DFT results

Formula	Space group	lab value	Functional	Result
tetragonal Ba2SrBN3	P4/mmm	-	r²SCAN	bulk modulus B 65 GPa
orthorhombic Li2SrUCl8	Cmmm	-	r2SCAN+U	separation of the two highest valence bands in the VBM spin channel 0.08 eV; energy spacing ΔE between the α- and β-spin valence-band tops 0.92 eV
monoclinic Cs4Ge(P2S6)2	C2/c	Cs4Ge(P2S6)2 (monoclinic): band gap = 3.1 eV	HSE	calculated minimum direct energy gap 3.22 eV; calculated Eg (with SOC) 3.19 eV
Pd2RhSb	F-43m	-	r²SCAN	Pd 4d partial density of states at the Fermi level per eV per Pd atom 0.32; Rh 4d partial density of states at the Fermi level per eV per Rh atom 0.99; Sb 5s partial density of states at the Fermi level per eV per Sb atom 0.047; Sb 5p partial density of states at the Fermi level per eV per Sb atom 0.41
tetragonal PaRu2Au	P4/mmm	-	r²SCAN	Vzz at the Ru nucleus -8.00 ×10²¹ V/m²; (Vxx − Vyy)/Vzz at the Ru site 0.08; Ru quadrupolar coupling constant CQ (absolute value) 89.0 MHz; position of the highest-frequency peak in the ruthenium NQR spectrum 26.7 MHz
PdCu2Au2Zn2	C2/m	-	r²SCAN	interband part of Im ε(ω) at a photon energy of 0.5 eV 69; interband part of Im ε(ω) at a photon energy of 0.75 eV 33; interband part of Im ε(ω) at a photon energy of 1 eV 18; interband part of Im ε(ω) at a photon energy of 1.25 eV 15; interband part of Im ε(ω) at a photon energy of 1.5 eV 13; interband part of Im ε(ω) at a photon energy of 2 eV 7.8
cubic Ti7VN8	Fm-3m	-	r²SCAN	V atomic magnetic moment μ(V) 1.44 Bohr magnetons
tetragonal Tb3Al2	P4_2/mnm	-	r²SCAN	mean atomic volume 26.0 Å³/atom
Na2Ni(PO4)F	P21/c	-	r2SCAN+U	electron mass parallel to the b-axis 19 m0
orthorhombic La2Au3Sb	Fmmm	-	r²SCAN	reflectivity for light of wavelength 450 nm 43 %; reflectivity for light of wavelength 550 nm 45 %; reflectivity for light of wavelength 633 nm 48 %; reflectivity for light of wavelength 650 nm 49 %
tetragonal Hf2Sb	I4/mmm	-	r²SCAN	interband part of Im ε(ω) at a photon energy of 3 eV 22; interband part of Im ε(ω) at a photon energy of 5 eV 10
VMoO5	Cm	-	r2SCAN+U	pressure coefficient of the band gap dE_g/dP -6.7 meV/GPa; calculated volume deformation potential of the band gap aV 0.47 eV; calculated V(∂Eg^dir/∂V) 1.95 eV; slope of ln(magnetic moment) vs. ln(volume) 0.43; bulk modulus −V(∂P/∂V) 69.2 GPa
Mg2Ni4C	I41/amd	-	r²SCAN	real part of the dielectric function at 633 nm -5.2; imaginary permittivity ε″ at 633 nm 15
monoclinic TiV6Cr2	C2/m	-	r²SCAN	plasma frequency 4.31 eV; rms band velocity at the Fermi level 2.76 ×10⁵ m/s; resistivity–mean free path product (ρλ) 7.92 ×10⁻¹⁶ Ω m²; smallest principal plasma frequency 3.45 eV; largest principal plasma frequency 5.48 eV; product of bulk resistivity and mean free path (ρ0λ) along the optimal axis 4.88 ×10⁻¹⁶ Ω m²
P2TeO6F2	P-3	-	r2SCAN+rVV10	CBM effective mass 2.50 m0
orthorhombic Zr2PtZn	Amm2	-	r²SCAN	plasma frequency 3.79 eV; rms band velocity at the Fermi level 3.60 ×10⁵ m/s; resistivity–mean free path product (ρλ) 13.2 ×10⁻¹⁶ Ω m²; smallest principal plasma frequency 3.23 eV; largest principal plasma frequency 4.54 eV; product of bulk resistivity and mean free path (ρ0λ) along the optimal axis 10.6 ×10⁻¹⁶ Ω m²